formula; space group; system; method; remark; result
AuCuCo6; P2/m; -; PBEsol; -; ΔEf 0.18 eV/atom
Co8Nb3Ti; P3m1; -; r2SCAN; doubtful; "DOS within ~0.4 eV of EF 1.284 states/eV per atom; spin polarization P close to the Fermi level -17.79 %; maximum atom-resolved spin moment 1.500 μB"
Al2Au5; C2/c; -; PBEsol; -; ΔEf -0.29 eV/atom
ThNa2P2; P-3m1; -; PBEsol; -; mean atomic volume 24.0 Å³/atom
Mn2LaGeSi; I4mm; FM state; r2SCAN; -; net magnetic moment μ 0.85 μ_B/atom
ordered Zr5Mo0.5W0.5; P-1; -; HSE06; doubtful: it includes the strain energy of another functional's geometry; ΔEf 0.09 eV/atom
C16F8I2; P2_1/c; at 8 GPa; PBEsol+D3; -; harmonic mean of the directional hole effective masses 1.603 m_0
PbHgS; P3m1; -; r2SCAN+rVV10; doubtful: two programs disagree under rev-vdW-DF2; cell length c 5.544 Å
Sc4BAs2; I4/mmm; -; r2SCAN; -; mean atomic volume 19.7 Å³/atom
Ga2Sc; Cmcm; -; PBEsol; -; DOS within ~0.2 eV of EF 0.570 states/eV per atom
Mg5Sc3; I4/mmm; -; MACE-MPA-0 (machine-learned potential); -; mean atomic volume 22.9 Å³/atom
Al2In3N2As3; R3m; keeping the In3Al2N2P3 lattice; r2SCAN; -; DOS within ~0.2 eV of EF 0.065 states/eV per atom
Cu3Pd5; P4/mmm; [100], [001] shear strain component = +2.25%; r2SCAN; -; "DOS within ~0.2 eV of EF 0.947 states/eV per atom; strain energy Es 1.978 meV per atom; stress in shear 2.041 GPa"
C6H8Tl2O4; P-1; -; DD-r2SCANH; -; calculated band gap Eg 5.22 eV
Sn3HfO8; C222; -; r2SCAN; doubtful: two programs disagree under PBEsol; harmonic mean of the directional hole effective masses 2.665 m_0
Ba2IrPtSe6; Fm-3m; at 2 GPa; r2SCAN; -; "lattice parameter a 10.01 Å; volumetric mass density 7.521 g/cm^3; mean nearest-neighbor separation 2.705 Å; shortest Pt–X distance (X in the first shell) 2.511 Å; distance from platinum to the furthest atom in its first coordination sphere 2.511 Å; (V − V0)/V0 -2.572 %"